Calculated properties

r2SCAN gives CaMgAgEu in #216 (remark: not the ground state) a θ_D from the mean sound velocity of 182.9 K.

r2SCAN+D3(BJ) gives AgAsCO in #11 a V/N of 20.4 Å³ per atom.

MACE-MPA-0 (machine-learned potential) predicts that KZn2GaSe4 in I-4 has a formation enthalpy of -0.68 eV/atom.

r2SCAN gives Mg3Ga in #221 a formation enthalpy of -0.08 eV/atom.

PET-MAD-S 1.6 (machine-learned potential) gives CdZnSi2As4 in I-4 (-1% biaxial strain in the (100) plane) a wavenumber of the lowest-lying optical phonon at the Brillouin zone centre (negative if imaginary) of 63.94 1/cm.

HISS gives Ag2CuVTe4 in P-42m a CBM effective mass of 1.10 m₀.

PBEsol gives Mn3Si in #123 a crystallographic density D_x of 7.565 g/cc, an average nearest-neighbor distance of 2.396 Å, a length of lattice vector a of 3.922 Å, a cell parameter along the c axis of 2.753 Å and a mean bond length between the Si site and its 12 nearest neighbours of 2.518 Å. As measured, Mn3Si (β) has a density of 6.6 g/cm³ (phase stable above 600°, X-ray).

LDA gives RbKAu2C4 in #115 an ω_max(Γ) of the simulation cell of 2034 1/cm and an excess enthalpy over a mechanical mixture of P42/mmc KAuC2 and P42/mmc RbAuC2 of -2.551 meV per atom.

r2SCAN gives Sn3C in #44 (remark: without LO-TO splitting) a highest Γ-point phonon frequency of 1500 1/cm.

vdW-DF3-opt2 gives VSn in #198 a V/N of 17.6 Å³ per atom.

r2SCAN+rVV10 gives Ge2S2SeTe in #156 a formation enthalpy of -0.16 eV/atom.

PBEsol predicts that Al4P3As in Amm2 (-4.5% biaxial strain in the (010) plane, other dimensions held) has a computed minimum vertical band gap of 0.692 eV.

PBEsol gives W3TaGeSi7 in #99 a DOS within ~0.4 eV of E_F of 0.189 states/eV per atom, a Voigt–Reuss–Hill shear modulus of 180.7 GPa, an isotropic Young's modulus in the Voigt–Reuss–Hill (VRH) scheme of 424.2 GPa, an elastic stiffness c11 of 381.4 GPa, an elastic stiffness c12 of 145.1 GPa and an elastic stiffness c13 of 100.4 GPa.

vdW-DF2 predicts that Lu4TeS5 in Pm has a CBM effective mass of 0.71 m₀.

r2SCAN+SOC gives Pt6CdAg3 in #6 ((010)-plane biaxial strain: +2.25%) a computed band gap of 0.00 eV.

r2SCAN gives RbN3 in #166 a CBM effective mass of 0.94 m₀.

r2SCAN-L predicts that CaAl2O4 in #11 (ε_[100] = -1.2%, uniaxial) has a strain energy per atom of 2.111 meV per atom and a longitudinal stress in uniaxial tension (+) or compression (−) of -4.936 GPa.

TM gives RbCsAg2Au2P2 in #5 a formation enthalpy of -0.13 eV/atom.

PBEsol+D3(BJ) gives AgSbO2 in #15 (in the NaSbO2 lattice) a computed minimum vertical band gap of 1.132 eV.

PBEsol predicts that TaNb2MoP4 in P3m1 has a formation enthalpy of -0.99 eV/atom.

r2SCAN+SOC predicts that SrMg2AuAg in #42 has a DOS within ~0.4 eV of E_F of 0.471 states/eV per atom.

PET-MAD-S 1.6 (machine-learned potential) predicts that W3Mo3Al2C4 in P3m1 has an elastic stiffness c44 of 122.9 GPa, a ν (Hill average) of 0.307, a v_L (polycrystal) of 5.831 km s⁻¹, a v_t (polycrystal) of 3.079 km s⁻¹ and a θ_D from the mean sound velocity of 442.7 K.

LDA predicts that PbGaAlO4 in #125 (remark: doubtful: it includes the strain energy of another functional's geometry) has a formation enthalpy of -2.05 eV/atom.

HSE06 predicts that Fe2Pd3Cu in #123 (in the Fe2Pd3Au lattice) has a DOS within ~0.2 eV of E_F of 0.302 states/eV per atom, a spin polarisation near the Fermi level of -31.06 % and a max. atomic spin moment m_s of 3.595 Bohr magnetons.